Computed values

Within PBEsol (partly with r²SCAN force constants) + T-matrix and Boltzmann transport, Gd$_{C}$ in carbon in Fd$\bar{3}$m (charge -1, defect conc. 1E20 cm-3, w/o free-carrier scattering) (remark: the same calculation in r2SCAN missed its lab check on dopants that give free carriers; from a small supercell, whose images affect the defect strongly) is found to have a mean phonon-defect scattering rate from the mass change alone (4 THz) of 17 ns⁻¹, a mean phonon-defect scattering rate from the mass change alone (6 THz) of 820 ns⁻¹, a mean phonon-defect scattering rate from the mass change alone (8 THz) of 330 ns⁻¹, a mean phonon-defect scattering rate from the mass change alone (12 THz) of 78 ns⁻¹, a mean phonon-defect scattering rate from the mass change alone (16 THz) of 56 ns⁻¹ and a mean phonon-defect scattering rate from the mass change alone (24 THz) of 80 ns⁻¹.
Within r²SCAN+rVV10, tetragonal P42/nmc HfO$_{2}$ (epitaxially strained to the (111) plane of the polar phase at +1% biaxial strain, in its own lowest-energy orientation) is found to have a mean Born effective charge of Hf of 5.26 e and a mean Born effective charge of O of -2.63 e.
Ta on Al's site in In3AlAs4 in P-43m (an ordered alloy) was studied in DD-RSH-CAM, where its emission width at 300 K (electron capture at charge +2) equals 0.18 eV.
Within transition-state theory on r²SCAN+rVV10, the reaction Mo(C6H6)2 → Mo(C6H6)* + C6H6 at a full inhibitor layer of acetic acid (bound by AcOH + OH* → C2H3O2* + H2O; 5.4 per nm²), less one molecule per cell, on amorphous Al$_{2}$O$_{3}$ with 7.2 OH per 100 Å² of surface (supercell area 1.11 nm², p$_{gas}$ = 10 Pa) (remark: not checked against measurements; a lower path may exist; a structure isn't fully relaxed; an unconfirmed saddle; one patch of a glass that a learned potential made; the reference layer relaxed to a lower form; the separated products may be too high; the slab has a lower form; with estimated vibrations) is found to have a log10 of the net rate per site in s⁻¹, ignoring competing reactions (150 °C) of -23.7, a log10 of the net rate per site in s⁻¹, ignoring competing reactions (250 °C) of -18.5 and a log10 of the net rate per site in s⁻¹, ignoring competing reactions (350 °C) of -15.0.
gaseous SnFI (name: fluoroiodotin) was studied in r²SCAN-D4//ωB97X-D3(BJ) (remark: not checked against measurements), where its vertical ionization energy equals 9.47 eV, its adiabatic ionization energy equals 9.21 eV and its adiabatic electron affinity equals 1.61 eV.
An O atom (bonded to 2 In and 1 Ga; 3.86 Å from the defect) at an O vacancy holding one H (charge -1; as H on metal; the missing O was bonded to 2 In and 1 Ga; nearest metals In at 1.9 Å, Ga at 1.9 Å, In at 2.1 Å, Zn at 3.9 Å and Zn at 3.9 Å) in InGaZnO$_{4}$ (amorphous, low density, 5.53 g/cm³) was studied in LAK on r²SCAN geometries (remark: such values missed their lab check; a learned potential made the glass; metals trap two of the electrons, and in HSE06 such forms are almost never as stable as charge +1), where its quadrupole coupling C_Q of ¹⁷O equals 4.77 MHz.
the reaction Co(iPr-amd)2* + O* → Co(iPr-amd)* + CH3CH(CH3)NC(CH3)(O)NCH(CH3)CH3* on Co(0001) (iPr-amd: N,N'-diisopropylacetamidinate) was studied in harmonic transition-state theory on r²SCAN+rVV10//rev-vdW-DF2 (remark: the same calculation in rev-vdW-DF2 missed its lab check on barriers; its magnetic state may differ from rev-vdW-DF2's; the barrier may be far too high, as the path may not begin at the reactant's lowest pose; only an estimate, as no saddle converged), where its log10 of the forward rate constant in s⁻¹ (200 °C, per site at unit coverages) equals -19.2, its log10 of the forward rate constant in s⁻¹ (300 °C, per site at unit coverages) equals -13.9, its log10 of the forward rate constant in s⁻¹ (400 °C, per site at unit coverages) equals -10.3 and its log10 of the backward rate constant in s⁻¹ (300 °C, per site at unit coverages) equals -10.6.
Within LAK on r²SCAN geometries, F-43m 3C-SiC with 0.926% N occupancy of the Si site (4.5×10²⁰ cm⁻³) (periodic dopant array, charge state q = 0, cell fixed to the undoped r2SCAN lattice, local symmetry 3m, no SOC) (remark: not checked against measurements; other states lie between the host-like edges) is found to have a calculated change in the band gap on doping (between the host-like band edges) of 0.028 eV.
Within optB88-vdW//rev-vdW-DF2, the reaction Al(CH3)2Cl2* → Al(CH3)2Cl* + Cl* on Al-terminated Al3Ti(110) (remark: the same calculation in rev-vdW-DF2 missed its lab check; the saddle is mainly another motion than the bond's breaking) is found to have an activation barrier from the adsorbed reactant of 0.49 eV.
Na$_{i}$ in monoclinic zirconium dioxide was studied in DD-RSH-CAM (remark: a lower state may be missing; this method missed its lab check on levels), where its emission width at 300 K (hole capture at charge 0) equals 0.60 eV.
Al(C$_{2}$H$_{5}$)Cl on the γ-TiAl(110) surface terminated by Al was studied in r²SCAN+rVV10//rev-vdW-DF2 (remark: the same calculation in rev-vdW-DF2 missed its lab check; the slab's lower magnetic state isn't used), where its formation energy (against Al(s), CH4(g), HCl(g) and H2(g)) equals -1.03 eV.
Within HSE06-D3(BJ)//r²SCAN+rVV10, the etch step (*O)2(*S)SiF + HF(g) + H2O(g) → (*O)2SiF2 + *SH + H2O(g) (HF breaking the Si-S back bond, with H2O as the proton's relay; S in place of one of the site's O neighbours) on α-cristobalite SiO$_{2}$(101) surface with 4.9 single silanols/nm² (cell area 1.63 nm²) (remark: not checked against measurements) is found to have a co-adsorption energy of both molecules before reaction (negative if bound) of -1.25 eV, a reaction energy (from the separated reactants to the separated products) of 0.03 eV, a reaction energy (from the separated reactants to the separated products, at the best site found) of -0.05 eV, a reaction energy (from the separated reactants to the adsorbed products, before desorption) of -0.39 eV and a desorption energy of the gaseous product of 0.42 eV.
Cu$_{Nb}$ in diniobium nitride in P$\bar{3}$1m (rich limits from the elemental reference phases or the onset of spontaneous vacancy formation, neglecting secondary compound phases) was studied in PBEsol on r²SCAN geometries (remark: not checked against measurements), where its solution energy (Nb-rich, Cu from bulk Cu) equals 2.71 eV and its solution energy (N-rich, Cu from bulk Cu) equals 1.11 eV.
Mo(CH2CCH2) adsorbed on Mo(111) was studied in optB88-vdW//rev-vdW-DF2 (remark: the same calculation in rev-vdW-DF2 missed its lab check), where its formation energy (against Mo(s), CH4(g) and H2(g)) equals 2.11 eV.
Zr$_{i}$ in c-silicon (charge q = +2, electron spin 1, symmetry ≈ C_3v) was studied in PBEsol on HSE06 geometries, where its net spin on all the Si atoms equals 1.60 electrons and its net spin on all the Zr atoms equals 0.40 electrons.
A Ga atom (bonded to 5 O; 3.33 Å from the defect) at an O vacancy holding two H (charge +2; as one H on metal and a hydroxyl; the missing O was bonded to 3 In and 1 Zn; nearest metals In at 2.0 Å, Zn at 2.1 Å, In at 2.3 Å, In at 2.7 Å and Ga at 3.1 Å) in amorphous multicomponent oxide with In, Ga and Zn cations in a mole ratio of 4:2:3 was studied in r2SCAN (remark: not checked against measurements; a learned potential made the glass; without the cell's charged background, about 0.2 eV higher per unit of positive charge; with the core hole its sign may differ), where its initial-state Ga 1s binding-energy shift (relative to its element's mean in the defect-free film) equals 0.49 eV and its initial-state Ga 1s binding-energy shift (relative to the same atom without the defect) equals 0.32 eV.
a Ga dangling bond back-bonded to three N atoms near the Al$_{2}$O$_{3}$/Al$_{0.25}$Ga$_{0.75}$N(0001) interface (0.9 Å into the Al0.25Ga0.75N from interface 1, the Ga face, (0001), of Al0.25Ga0.75N against Al2O3, total charge 0, reaction: Ga• + HF → Ga-F + H) was studied in HSE06 + transition-state theory with a kT/h prefactor (remark: one path at one site in one model; the released atom ends up bonded, not free; the reactants have a lower arrangement; not checked against measurements), where its log10 of the zero-point-corrected forward rate per second (at 125 °C) equals 4.2 and its log10 of the zero-point-corrected forward rate per second (at 400 °C) equals 8.0.
the fragmentation of an isolated RhCl(NH$_{2}$) molecule into RhCl⁻ and NH$_{2}$ upon electron attachment was studied in r²SCAN-D4//ωB97X-D3(BJ) (remark: not checked against measurements; a ground state's spin is unsure), where its thermochemical threshold energy at 0 K equals 0.95 eV.
wurtzite-structure AlN containing 8.33 at.% strontium and 8.33 at.% hafnium relative to total cations (σ = 0, single SQS configuration, Al$_{40}$Sr$_{4}$Hf$_{4}$N$_{48}$) was studied in LDA (remark: the same calculation in HSE06 missed its lab check), where its calculated band gap (counting any defect levels) equals 2.32 eV.
Within DD-PBE0 on HSE06 geometries, the F$_{C}$-F$_{i}$ associate in 4H-silicon carbide (4H polytype, charge +1, spin 1/2, on the quasi-cubic site of C, about C1 symmetry, nucleus: Si with 1 F at 1.76 Å and 3 C at 1.83 to 1.85 Å, 3.64 Å from the atom with the most spin) (remark: probably depends on the cell's size) is found to have a net spin on the atom (in its Voronoi cell) of 0.084 electrons.
The O atom (of those within 4 Å) whose 1s level changes most at an O vacancy holding two H (charge 0) in amorphous multicomponent oxide with In, Ga and Zn cations in a mole ratio of 5:1:6 was studied in r²SCAN ΔSCF (remark: not checked against measurements; a learned potential made the glass; some sites include a lasting rearrangement of the glass), where its core-level O 1s binding-energy shift (relative to its element's mean in the defect-free film, mean over 4 sites) equals -0.23 eV, its core-level O 1s binding-energy shift (relative to its element's mean in the defect-free film, lowest of 4 sites) equals -0.47 eV, its core-level O 1s binding-energy shift (relative to its element's mean in the defect-free film, highest of 4 sites) equals 0.03 eV and its scatter (1σ) of the core-level O 1s binding-energy shift (over 4 sites) equals 0.24 eV.
Mn in place of one Cu atom 1.2 Å below the Cu(110) surface was studied in rev-vdW-DF2, where its height of Mn above the clean surface's top atoms equals -1.12 Å, its displacement of Mn from the lattice site equals 0.04 Å, its distance from Mn to the nearest Cu equals 2.52 Å, its Bader charge of Mn equals 0.54 e, its change in the slab's magnetic moment equals 4.0 μB and its largest displacement of a host atom equals 0.05 Å.
the tellurium–hafnium neutral-atom pair in isolation (lowest electronic state identified) was studied in scalar-relativistic r²SCAN, where its highest occupied orbital energy (0.4 Å apart) equals -3.29 eV, its highest occupied orbital energy (0.45 Å apart) equals -4.13 eV, its highest occupied orbital energy (0.5 Å apart) equals -4.26 eV, its highest occupied orbital energy (0.6 Å apart) equals -5.60 eV, its highest occupied orbital energy (0.7 Å apart) equals -5.53 eV and its highest occupied orbital energy (0.8 Å apart) equals -5.51 eV.
One Ar atom in amorphous hydrogenated silicon with 10 at.% hydrogen content (simulated as H$_{12}$Si$_{108}$) (site: one cell's bottleneck, ring: 16 Si, center to nearest atom of undisturbed glass: 1.36 Å, shortest contact: Ar–H 2.23 Å) was studied in rev-vdW-DF2 on r²SCAN+rVV10 geometries (remark: not checked against measurements; a learned potential made the glass), where its barrier to permeation (highest point of the easiest path through the glass, relative to the free gas) equals 1.91 eV and its barrier to diffusion (highest point of the easiest path through the glass, relative to the lowest site) equals 1.73 eV.